## beta-silicon nitride, Ta interstitial defect, net magnetization 2 μB (q = +3), 3 μB (q = +2)
DD-r2SCAN results
(3+/2+) charge transition level above the VBM: 1.13 eV
(3+/2+) charge transition level below the CBM: 5.82 eV

## β-gallium(III) oxide (C2/m), Sr on the Ga site, at the Ga site with 6 O neighbors (average distance 2.00 Å), spin moment 2 μB in the +1 charge state and 1 μB in the 0 charge state, with the 0 charge state in a metastable structure
HSE06 results
remark: the same atoms are lower as another defect
(1+/0) charge transition level above the VBM: 0.64 eV
(1+/0) charge transition level below the CBM: 3.56 eV

## GaN (gallium nitride), F interstitial defect next to Zn on the Ga site, minimum-energy configuration at every charge state
DD-r2SCAN results
remark: not checked against measurements
(0/1−) charge transition level above the VBM: 1.31 eV
pressure derivative of the (0/-1) level position above the valence-band maximum: 1 meV/GPa
pressure coefficient of E_C − ε(0/-1): 37 meV/GPa

## cubic yttria (Ia3̄), N on the O site next to Hf on the Y site, minimum-energy configuration at every charge state
HSE06 results
remark: its two charges lie on unlike sites or axes; not checked against measurements
(1+/0) charge transition level above the VBM: 2.05 eV
pressure derivative of the (+1/0) level position above the valence-band maximum: -4 meV/GPa
pressure coefficient of E_C − ε(+1/0): 33 meV/GPa

## α-aluminum oxide, La on the Al site next to F on the O site, minimum-energy configuration at every charge state
HSE06 results
remark: its two charges lie on unlike sites or axes; not checked against measurements
(1+/1−) charge transition level above the VBM: 6.97 eV
pressure derivative of the (+1/-1) level position above the valence-band maximum: 8 meV/GPa
pressure coefficient of E_C − ε(+1/-1): 43 meV/GPa

## vacancy of In beside an adatom of H in free-standing monolayer InSe
r2SCAN+rVV10 results
remark: such values missed their lab check
(0/1−) charge transition level above the VBM: 2.12 eV
(0/1−) charge transition level below the CBM: -0.04 eV
charge-state transition energy E(0/-1) on the absolute vacuum scale: -4.15 eV
(1−/2−) charge transition level above the VBM: 2.38 eV
(1−/2−) charge transition level below the CBM: -0.31 eV
charge-state transition energy E(-1/-2) on the absolute vacuum scale: -3.89 eV

## rhombohedral YOF (R-3m), interstitial Pd
G0W0@r2SCAN + r2SCAN relaxation energies results
remark: a lower state may be missing; less sure for a partly filled d or f shell; an unsure finite-size correction; the carriers may be the host's own; a charge may not be stable; the host's gap may be too narrow; not converged with the cell's size; not checked against measurements
(4+/3+) charge transition level above the VBM: 1.23 eV

## CaF₂ (calcium fluoride) (Fm3̄m), H interstitial defect, net magnetization 0 μB (q = +1), 1 μB (q = 0)
HISS results
remark: one charge is never the lowest (negative U); this method missed its lab check
(1+/0) charge transition level above the VBM: 7.12 eV
(1+/0) charge transition level below the CBM: 3.47 eV

## zinc-blende ZnSe (F-43m), Pt on Zn's site
G0W0@r2SCAN + r2SCAN relaxation energies results
remark: spin-orbit coupling matters here, and is left out; less sure for a partly filled d or f shell; a charge may not be stable; the host's gap may be too narrow; not converged with the cell's size; not checked against measurements
(1−/2−) charge transition level above the VBM: 2.38 eV

## YAG (Y3Al5O12) (Ia-3d), Se on O's site
G0W0@r2SCAN + r2SCAN relaxation energies results
remark: an unsure finite-size correction; the carriers may be the host's own; a charge may not be stable; the host's gap may be too narrow; not converged with the cell's size; not checked against measurements
(6+/4+) charge transition level above the VBM: 0.74 eV

## MgZnSe2 (P-4m2), Ir on Mg's site, an ordered alloy
DD-RSH-CAM results
remark: spin-orbit coupling matters here, and is left out; less sure for a partly filled d or f shell; a charge may not be stable
(3+/2+) charge transition level above the VBM: 0.02 eV
(3+/2+) charge transition level below the CBM: 3.73 eV

## antiferrodistortive STO, Ti monovacancy, net magnetization 1 μB (q = -3), 0 μB (q = -4)
DD-r2SCAN results
remark: one charge is never the lowest (negative U); depends on the cell's size; the host itself traps this carrier about as well; may include a distortion of the host itself
(3−/4−) charge transition level above the VBM: 0.79 eV
(3−/4−) charge transition level below the CBM: 2.96 eV